Calculations on vanadium incorporated on the silicon sublattice paired with phosphorus incorporated on the carbon sublattice in 4H-carborundum (P6_3mc) (4H polytype, charge +2, on the C site with 4 Si at 1.89 Å and the Si site with 4 C at 1.88 to 1.89 Å, atom: V with 4 C at 1.90 to 2.31 Å, 1 P at 2.34 Å and 3 Si at 2.62 to 2.63 Å, part of the defect) with r2SCAN ΔSCF (remark: such values missed their lab check, which had only other elements) yield a core-level V 2p binding-energy shift (relative to vanadium (V, which isn't a vacancy) on Si's site at charge +1) of 0.11 eV, an initial-state part of the V 2p shift (relative to vanadium (V, which isn't a vacancy) on Si's site at charge +1) of 0.21 eV and a final-state (screening) part of the V 2p shift (relative to vanadium (V, which isn't a vacancy) on Si's site at charge +1) of -0.10 eV.